Computed values

r²SCAN+rVV10 run on bare α-quartz SiO₂(0001) closed by siloxane bridges, etch step (*O)3SiF + HF(g) + H2O(g) → (*O)2SiF2 + *OH + H2O(g) (HF breaking the Si-O back bond, with H2O as the proton's relay; once the site has reacted with 1 HF), cell area 1.44 nm² finished: Δμ_⊥ per cell (outward positive, post-step minus pre-step surface, any gas product gone) = 0.04 e Å
r²SCAN+rVV10 run on Ge(111), with one H on each top Ge atom, etch step (*Ge)SiBr3 → *GeBr + SiBr2(g) (SiBr2 leaving), 1.25 nm² cell finished: Δμ_⊥ per cell (outward positive, post-step minus pre-step surface, any gas product gone) = -0.03 e Å
r²SCAN+rVV10 run on H/Si₀.₅Ge₀.₅(100)-(2×1) at a coverage of one H on each dimer atom, etch step (*Ge)(*Si)(*SiH)Ge(OH) + H2O(g) → (*Si)(*SiH)Ge(OH)2 + *GeH (H2O breaking the Ge-Ge back bond), Ge with O at 1.81 Å, Si at 2.40 and 2.47 Å and Ge at 2.45 Å in the initial state, 2.45 Å bond ruptured, 1.22 nm² per cell (remark: one random arrangement of the alloy) finished: outward dipole moment of the cell at the TS relative to the unreacted surface = 0.18 e Å, Hirshfeld atomic charge q(O) of the reacting atom at the TS = -0.20 e, Hirshfeld atomic charge q(H) of the reacting atom at the TS = 0.03 e, change in outward dipole moment per cell from the initial surface to the adsorbed products = 0.03 e Å
r²SCAN+rVV10 run on Si(001)-2×1, otherwise clean, reaction CH3* → CH2* + H* (decomposition of an adsorbed fragment; the group's H moves to a surface Si atom that is bonded to its site, and its C atom bonds to a surface Si atom that is bonded to its site) at neighbouring atoms of two dimers in one row (Si-CH3 and Si-H), cell area 2.36 nm² (remark: a state with two lone dangling bonds may have a lower, spin-polarized form) finished: change in the cell's outward dipole with the products adsorbed, from the surface before the step = 0.00 e Å